First-principles data

## Sc<sub>2</sub>AlInO<sub>6</sub> (space group R3)
MACE-MPA-0 (machine-learned potential) results
energy of formation: -3.02 eV per atom

## Cd3Se2S (space group Imm2)
PBE results
energy of formation: -0.62 eV per atom

## La2Al2I (space group P63/mmc)
PBEsol results
energy of formation: -0.87 eV per atom

## TlGaGe<sub>2</sub>Te<sub>2</sub> (space group R3m), free-standing 2D crystal, 1 layer
PET-MAD-S 1.6+D3(BJ) (machine-learned potential) results
energy of formation: -0.12 eV per atom

## Pb<sub>4</sub>Si<sub>4</sub>C<sub>5</sub>Ge<sub>3</sub> (space group Pm)
optB86b-vdW results
remark: doubtful: it includes the strain energy of another functional's geometry
energy of formation: 0.73 eV per atom

## antifluorite K2PtCl6 (space group Fm-3m)
PBE results
energy of formation: -1.26 eV per atom
observed: formation enthalpy -299.5 kcal/mol (298 K)

## Pb2SnSe3 (space group Immm)
r2SCAN+rVV10 results
remark: doubtful: it includes the strain energy of another functional's geometry
energy of formation: -0.61 eV per atom

## Ga<sub>2</sub>AlP<sub>2</sub>As (space group P3m1)
PBEsol results
energy of formation: -0.42 eV per atom

## RuCo2 (space group C2/m)
PBEsol results
energy of formation: 0.11 eV per atom

## BaPbZr2O6 (space group Pmm2)
PBE results
energy of formation: -2.88 eV per atom

## HfZr<sub>5</sub>N<sub>4</sub> (space group Pm)
r2SCAN results
energy of formation: -1.65 eV per atom

## AlGaO<sub>3</sub> (space group Cm)
PBEsol results
energy of formation: -2.53 eV per atom

## In5AlP6 (space group Pm)
PBE results
energy of formation: -0.29 eV per atom

## WMoC (space group I-4m2)
PBE results
energy of formation: -0.08 eV per atom

## tetragonal CsAuI3 perovskite (space group I4/mmm)
PBE results
energy of formation: -0.85 eV per atom

## thortveitite-type Cd<sub>2</sub>As<sub>2</sub>O<sub>7</sub>
PBE+D3 results
energy of formation: -1.18 eV per atom